Computed values

InGa5N6 (Cm), +1% uniaxial strain along [100]
functional: DFT (PBEsol)
hole mass (harmonic mean over directions): 0.382 m_e
energy relative to the unstrained cell: 0.893 meV/atom
uniaxial stress, positive in tension: 2.441 GPa

Ag₂Ta₄O₁₁ (R3̄c)
functional: DFT (r2SCAN)
hole mass (harmonic mean over directions): 2.066 m_e

InGa5P2As4 (Pm)
functional: DFT (PBEsol)
hole mass (harmonic mean over directions): 0.097 m_e

LuBiTa₂Se₈ (Cm)
functional: DFT (r2SCAN)
hole mass (harmonic mean over directions): 0.972 m_e

SnO, atomically thin sheet, +3% uniaxial strain along a shortest lattice vector
functional: LDA (VWN)
hole mass (harmonic mean over directions): 2.992 m_e

Hf2Zr3O10 (R-3m), at 6 GPa
functional: DFT (PBEsol)
hole mass (harmonic mean over directions): 0.702 m_e

Hf₃ZrS₈ (P3̄m1), on the lattice of Hf3TiS8
functional: r2SCAN+rVV10
hole mass (harmonic mean over directions): 0.683 m_e

Bi2S3, sheet, -1% biaxial strain in its plane
functional: DFT (r2SCAN)
hole mass (harmonic mean over directions): 0.956 m_e
energy relative to the unstrained cell: 1.900 meV/atom
mean in-plane stress, positive in tension: -1.034 N/m

Cd5S4Se (R3m), -0.8% biaxial strain in the (10-10) plane
functional: DFT (PBEsol)
remark: doubtful: the differences between the cells may be largely numerical noise or rounding
hole mass (harmonic mean over directions): 0.292 m_e

SnZnO2 (P4mm)
functional: PBE+D3(BJ)
remark: doubtful
hole mass (harmonic mean over directions): 1.107 m_e

BaSrZr₂O₆ (Amm2), -2.4% uniaxial strain along [001]
functional: DFT (LDA)
hole mass (harmonic mean over directions): 1.191 m_e

Si₂C₃ (I4̄m2), +2.4% uniaxial strain along [001], other dimensions held
functional: DFT (r2SCAN)
hole mass (harmonic mean over directions): 0.520 m_e
energy relative to the unstrained cell: 8.439 meV/atom
uniaxial stress, positive in tension: 12.02 GPa

InB2N3 (P3m1), -3.6% uniaxial strain along [0001]
functional: DFT (PBE)
hole mass (harmonic mean over directions): 1.130 m_e

GaB₃N₂P₂ (Cm)
functional: rev-vdW-DF2
hole mass (harmonic mean over directions): 0.415 m_e

zinc-blende ScN (F4̄3m)
functional: DFT (PBE)
remark: doubtful
hole mass (harmonic mean over directions): 1.759 m_e

KBBF (KBe2BO3F2) (R32), -0.75% biaxial strain in the (0001) plane
functional: DFT (r2SCAN)
hole mass (harmonic mean over directions): 2.271 m_e

Cd₂As₃I (C2/c), +3% biaxial strain in the (001) plane
functional: DFT (PBEsol)
hole mass (harmonic mean over directions): 0.425 m_e
energy relative to the unstrained cell: 12.78 meV/atom
mean in-plane stress, positive in tension: 2.467 GPa

TiSiC2 (P3m1)
functional: PBE+D2
remark: doubtful
hole mass (harmonic mean over directions): 0.410 m_e

Pb₄S₂SeTe, atomically thin sheet
functional: DFT (PBEsol)
hole mass (harmonic mean over directions): 0.200 m_e

MoSSe, atomically thin sheet, +3% biaxial strain in its plane
functional: DFT (PBEsol)
hole mass (harmonic mean over directions): 2.409 m_e
energy relative to the unstrained cell: 24.19 meV/atom
mean in-plane stress, positive in tension: 4.247 N/m

AgBiF₄ (R3̄m), on the lattice of NaBiF4
functional: PBE+D3
remark: doubtful
hole mass (harmonic mean over directions): 3.606 m_e

HfSnSeS₃, atomically thin sheet, +1.6% uniaxial strain in its plane, at right angles to a shortest lattice vector
functional: DFT (r2SCAN)
remark: doubtful
hole mass (harmonic mean over directions): 0.425 m_e

HgBe₃S₂Se₂ (Pmm2)
functional: LDA (VWN)
remark: doubtful
hole mass (harmonic mean over directions): 0.624 m_e

Mg₂CdZn₃O₆ (P3m1), -1.2% biaxial strain in the (11-20) plane
functional: r2SCAN+D4
hole mass (harmonic mean over directions): 1.180 m_e

InGaSSe (R3m)
functional: DFT (PBEsol)
hole mass (harmonic mean over directions): 0.194 m_e

Ga₃AlO₆ (Cm), +1.6% uniaxial strain along [010], other dimensions held
functional: PBEsol+D3
remark: doubtful
hole mass (harmonic mean over directions): 3.785 m_e

NaOH (Pbcm)
functional: mBJ
remark: doubtful
hole mass (harmonic mean over directions): 2.442 m_e

Ga3Al4NAs6 (R3m)
functional: DFT (r2SCAN)
remark: doubtful: the gap is so narrow that the bands may be inverted
hole mass (harmonic mean over directions): 0.184 m_e

CuZn₂ScSe₄ (I4̄2m)
functional: DFT (PBE)
hole mass (harmonic mean over directions): 0.967 m_e

La4MgOS6 (P63mc), +1% uniaxial strain along [0001]
functional: DFT (PBE)
hole mass (harmonic mean over directions): 0.794 m_e
energy relative to the unstrained cell: 0.720 meV/atom
uniaxial stress, positive in tension: 1.024 GPa

LiAgIn2Te4 (I-4)
functional: r2SCAN+D3(BJ)
hole mass (harmonic mean over directions): 0.303 m_e

H₂SeO₃ (P1), at 6 GPa
functional: PBEsol+D3(BJ)
hole mass (harmonic mean over directions): 1.706 m_e